Simulation summary

La3AlS (space group Pm-3m, #221) (in the unit cell of La3ScS) was studied in SCAN, where its calculated energy band gap equals 0.00 eV.